Computed values

[r2SCAN+rVV10] amorphous SiO2 with a free OH density of 1.4 nm⁻², etch step (*O)2SiF2 + HF(g) → (*O)SiF3 + *OH (HF breaking the Si-O back bond; once the site has reacted with 1 HF), attack on the 1.60 Å bond of the Si with pre-reaction bonds to F (1.58, 1.58 Å) and O (1.59, 1.60 Å), in a cell of 1.45 nm² (remark: one patch of a glass that a learned potential made; one site of one small amorphous model; the surface is metastable, as it has a lower form): equilibrium length of the product's new Si-F bond = 1.57 Å, equilibrium length of the product's new O-H bond = 0.96 Å
[DFT (r2SCAN)] amorphous InGaZnO4, O atom (bonded to 2 In, 1 Ga and 1 Zn; 3.54 Å from the defect) at an O vacancy (charge +2; the missing O was bonded to 2 In and 1 Ga; nearest metals Ga at 2.4 Å, In at 2.5 Å, In at 2.5 Å, Ga at 3.0 Å and Zn at 3.1 Å) (remark: such values missed their lab check; a learned potential made the glass): ¹⁷O C_Q = 3.60 MHz, quadrupolar asymmetry parameter η_Q = 0.59
[PBEsol ΔSCF on r2SCAN+rVV10 geometries] amorphous HfO2 surface at a coverage of 6.7 OH per nm², surface Hf atom (bonded to 6 O, and to O of the adsorbate; 3.2 Å below the adsorbate-free surface's top heavy atom) beside intact adsorbed acetic acid, adsorbed at an areal density of 0.84/nm² (remark: its lab check passed, but had no case like this; one small patch, and a learned potential made the glass; its calibration, in a metal, may not carry over; less sure for a transition metal in a compound): Hf 4f7/2 core ionization energy (relative to the vacuum level of the surface with no adsorbate, calibrated using one experimental peak) = 20.55 eV
[B3LYP-D4/C-PCM] first transition state for Si–O bond cleavage in Si(OSiH3)F2-OSiH3 (SiO2 cluster model) by HF in water, no further explicit waters, etchant at 1 mol/L, associative path; at this point: Si-F forms and H transfer: Si-O bond distance (bond to the leaving group) = 1.706 Å, imaginary-mode frequency ν_i (magnitude) = 861 cm⁻¹, bond-forming Si–F distance = 2.059 Å, ∠(incoming group···central atom–leaving group) = 70 degrees
[HISS] sapphire (Al2O3), C in an interstitial position (C(i)), N↑ − N↓ equivalent to 0 μB at q = +4 and 1 μB at q = +3, higher-lying local minimum at q = +4 (remark: the same atoms are lower as another defect; an unsure charge correction; such barriers missed their lab check, and real ones can be far lower): classical hole capture barrier at charge +3 from the configuration coordinate diagram = 0.01 eV, hole capture barrier from Marcus theory (initial charge state +3) = 0.00 eV
[r2SCAN molecular dynamics] bare (0001) face of Ru, one impact of a neutral 25 eV Ar atom, incident along the normal, aimed at a point 0.1 Å from the middle of the widest gap between the top atoms, on a line that passes 1.46 Å from Ru at the top and 1.58 Å from Ru at the top, slab at 0 K, at the moment of the greatest force on the projectile (remark: one trajectory, not a mean): force felt by the impacting particle = 25.1 eV/Å, instantaneous distance of the projectile from the nearest ruthenium atom = 1.73 Å, projectile depth below the topmost host atom (negative if above) = -0.78 Å, projectile's kinetic energy = 8.81 eV
[transition-state theory on rev-vdW-DF2//r2SCAN+rVV10] bare W(110), reaction HfCl4 → HfCl3* + Cl* at a full inhibitor layer of 1-hexyne (bound by BuCCH → C6H9* + ½ H2; 5.4 per nm²), 1.48 nm² cell, gas at 10 Pa (remark: not checked against measurements; from a constrained structure, not a true saddle; other bonds change too; the inhibitors move aside, over an unknown barrier; the product can fall back, so it assumes a further step that takes 1 s; the top may be a constrained point on the way into the layer; with estimated vibrations): log10 of the net turnover frequency in s⁻¹ at 150 °C, neglecting competing reactions = -30.6, log10 of the net turnover frequency in s⁻¹ at 250 °C, neglecting competing reactions = -27.4, log10 of the net turnover frequency in s⁻¹ at 350 °C, neglecting competing reactions = -25.2
[r2SCAN+rVV10//rev-vdW-DF2] loss of one Cl atom from adsorbed MoCl5 to the Mo(110) surface, leaving MoCl4* and Cl*, at a hydrogen precoverage of 5.3 atoms per nm², in-plane cell area 1.12 nm² (remark: the same calculation in rev-vdW-DF2 missed its lab check on clean surfaces' barriers; further bonds break past the saddle): apparent activation energy relative to the gas-phase reactant = -6.91 eV